SrRhO6Br (P312) was studied in DFT-PBEsol (remark: doubtful: two programs disagree under PBEsol), where its E_form equals -0.99 eV per atom.
LaPtAuIn2 (P4/nmm) was studied in PET-OMat-S (machine-learned potential), where its E_form equals -0.68 eV per atom.
C8H7SbO2 (P21) was studied in N12 (remark: doubtful: it includes the strain energy of another functional's geometry), where its E_form equals -0.10 eV per atom.
Within DFT-PBEsol, PuNi2Si2 (I4/mmm) is found to have an E_form of -0.78 eV per atom.
IrHgTe4 (P2/m) was studied in DFT-PBEsol, where its E_form equals -0.15 eV per atom.
ordered Cd0.6Hg0.4Se0.8Te0.2 (Imm2) was studied in DFT-HSE06, where its E_form equals -0.55 eV per atom.
Within SevenNet-l3i5 (machine-learned potential), ordered Cs0.5Rb0.5LaO2 (P-6m2) is found to have an E_form of -2.61 eV per atom.
Within DFT-HSE06, Tl2TeCl4Br2 (I4/mmm) is found to have an E_form of -0.78 eV per atom.
Within WC, Ta2MoO8 (Cmm2) (remark: doubtful: it includes the strain energy of another functional's geometry) is found to have an E_form of -2.55 eV per atom.
Within DFT-PBEsol, Na2YScTe4 (P2/m) is found to have an E_form of -1.24 eV per atom.
Within AM05, NbTi2Si2C5 (P3m1) is found to have an E_form of 0.02 eV per atom.
Within DFT-HSE06, Sr6SiGeO2 (P4/mmm) is found to have an E_form of -1.40 eV per atom.
Within PET-OMat-S (machine-learned potential), Sc2Fe2Ge3 (Cmcm) is found to have an E_form of -0.50 eV per atom.
RbAgCdS2 (P2/c) was studied in DFT-PBEsol, where its E_form equals -0.66 eV per atom.
RuPt4NiSi4 (Amm2) was studied in DFT (LDA) (remark: doubtful: it includes the strain energy of another functional's geometry), where its E_form equals -0.58 eV per atom.
FePtF6 (R-3) was studied in SCAN (remark: doubtful: it includes the strain energy of another functional's geometry), where its E_form equals -1.95 eV per atom.
Within DFT-r2SCAN, Si7Ge2Sn5 (R3m) is found to have an E_form of 0.14 eV per atom.
Within r2SCAN+SOC, Ba5AgZn4 (P4/mmm) is found to have an E_form of -0.17 eV per atom.
Ca4Zn2N2BiSb (P4/mmm) was studied in TM, where its E_form equals -0.72 eV per atom.
Within rMS-RPBEl, CuNi2In (I-4m2) is found to have an E_form of -0.01 eV per atom.
Within DFT-PBEsol, Pb3Zn2S5 (I-4m2) is found to have an E_form of -0.42 eV per atom.
Within DFT-r2SCAN, BaPrAlO4 (Cmcm) is found to have an E_form of -3.35 eV per atom.
ordered Hf0.5Zr0.25Ti0.25O2 (P-42m) was studied in DFT (LDA) (remark: doubtful: it includes the strain energy of another functional's geometry), where its E_form equals -3.75 eV per atom.
Within HSE06+D3(BJ), NbSn3Se6Te2 (P3m1) (remark: doubtful: it includes the strain energy of another functional's geometry) is found to have an E_form of -0.24 eV per atom.